Computed values

## SrAlF6 in Fm-3m, on the lattice of CaAlF6
SevenNet-l3i5 (machine-learned potential) results
remark: without LO-TO splitting
highest-frequency Γ mode without LO–TO splitting: 643 cm^-1

## NbZr3C4 in Pmmm, on the lattice of NbTi3C4
DFT (PBEsol) results
resistivity ρ at 300 K: 10.4 uOhm cm

## ZrTaIr6 in P4/mmm
DFT (PBEsol) results
calculated E_gap: 0.00 eV

## Na2K2OSe in #99, under biaxial strain of -1.6% in the (100) plane
mBEEF results
mean atomic volume: 22.0 Å3/atom